Compound & Space group & Theory & Result \\
\hline
Sr2TiS8O28 & P21/c & r2SCAN & avg. Bader charge (Sr) 1.78 e; avg. Bader charge (Ti) 2.43 e; avg. Bader charge (S) 4.00 e; avg. Bader charge (O) -1.36 e \\
C$_{24}$H$_{16}$HgMn$_2$N$_4$S$_6$Sb$_2$ & P$\bar{1}$, No. 2 & HSE06 & calculated E$_g$ 2.01 eV \\